DFT results

[DFT-PBEsol] Zr2S (Pnnm): resistivity at 300 K (a) = 170 μΩ cm, resistivity at 300 K (b) = 140 μΩ cm, resistivity at 300 K (c) = 80 μΩ cm
[DFT-r2SCAN] Sc2MgRh4Ga (P4/mmm): resistivity at 300 K (a) = 7.8 μΩ cm, resistivity at 300 K (c) = 7.8 μΩ cm
[DFT-r2SCAN] LaMg2Sb2 (No. 164): resistivity at 300 K (a) = 44 μΩ cm, resistivity at 300 K (c) = 550 μΩ cm
[DFT-r2SCAN] SrLaAgSi3 (No. 69): resistivity at 300 K (a) = 70 μΩ cm, resistivity at 300 K (b) = 150 μΩ cm, resistivity at 300 K (c) = 58 μΩ cm
[DFT-r2SCAN] LaPdAg (No. 62): resistivity at 300 K (a) = 29 μΩ cm, resistivity at 300 K (b) = 23 μΩ cm, resistivity at 300 K (c) = 39 μΩ cm
[DFT-r2SCAN] LuNiGe2 (No. 63): resistivity at 300 K (a) = 21 μΩ cm, resistivity at 300 K (b) = 47 μΩ cm, resistivity at 300 K (c) = 22 μΩ cm
[DFT-r2SCAN] La2Ru3RhGe4 (No. 115): resistivity at 300 K (a) = 38 μΩ cm, resistivity at 300 K (c) = 15 μΩ cm
[DFT-r2SCAN] HfSiSe (P4/nmm): resistivity at 300 K (a) = 10 μΩ cm, resistivity at 300 K (c) = 110 μΩ cm
[DFT-r2SCAN] LaIrGe (I41md): resistivity at 300 K (a) = 87 μΩ cm, resistivity at 300 K (c) = 84 μΩ cm
[DFT-r2SCAN] LaPdPb (P-62m): resistivity at 300 K (a) = 66 μΩ cm, resistivity at 300 K (c) = 38 μΩ cm
[DFT-r2SCAN] LaRhSi3 (No. 107): resistivity at 300 K (a) = 29 μΩ cm, resistivity at 300 K (c) = 32 μΩ cm
[DFT-r2SCAN] YAg2 (I4/mmm): resistivity at 300 K (a) = 11 μΩ cm, resistivity at 300 K (c) = 11 μΩ cm
[DFT-r2SCAN] ZnTi4N3 (No. 194): resistivity at 300 K (a) = 60 μΩ cm, resistivity at 300 K (c) = 88 μΩ cm
[DFT-r2SCAN] NbPd2 (Immm): resistivity at 300 K (a) = 10 μΩ cm, resistivity at 300 K (b) = 11 μΩ cm, resistivity at 300 K (c) = 21 μΩ cm
[DFT-r2SCAN] Ir2HfAl (No. 139): resistivity at 300 K (a) = 140 μΩ cm, resistivity at 300 K (c) = 4.1 μΩ cm
[PBEsol+SOC] Hf2TiN (No. 71): resistivity at 300 K (a) = 18 μΩ cm, resistivity at 300 K (b) = 44 μΩ cm, resistivity at 300 K (c) = 38 μΩ cm
[DFT-PBEsol] Co3NiPt4 (No. 139): resistivity at 300 K (a) = 4.1 μΩ cm, resistivity at 300 K (c) = 5.3 μΩ cm
[DFT-r2SCAN] Mo2C (No. 58): resistivity at 300 K (a) = 16 μΩ cm, resistivity at 300 K (b) = 28 μΩ cm, resistivity at 300 K (c) = 26 μΩ cm; vs experiment: Mo2C (hexagonal, P63/mmc): resistivity 97.5 μΩ cm, resistivity 41 μΩ cm (single crystal, along c, approximate, annealed at 2200 C for 4 h)
[DFT-r2SCAN] Zr3NiN (Cmcm): resistivity at 300 K (a) = 28 μΩ cm, resistivity at 300 K (b) = 34 μΩ cm, resistivity at 300 K (c) = 42 μΩ cm
[DFT-r2SCAN] Zr2CN (No. 166): resistivity at 300 K (a) = 12 μΩ cm, resistivity at 300 K (c) = 13 μΩ cm
[DFT-r2SCAN] Nb3Si2 (No. 127): resistivity at 300 K (a) = 36 μΩ cm, resistivity at 300 K (c) = 84 μΩ cm
[DFT-PBEsol] Ca3Rh2Ga3 (No. 62): resistivity at 300 K (a) = 89 μΩ cm, resistivity at 300 K (b) = 150 μΩ cm, resistivity at 300 K (c) = 210 μΩ cm
[PBEsol+SOC] BaRh2Sn2 (I4/mmm): resistivity at 300 K (a) = 39 μΩ cm, resistivity at 300 K (c) = 17 μΩ cm
[DFT-r2SCAN] Ca4PtGa3 (Pmm2): resistivity at 300 K (a) = 30 μΩ cm, resistivity at 300 K (b) = 38 μΩ cm, resistivity at 300 K (c) = 140 μΩ cm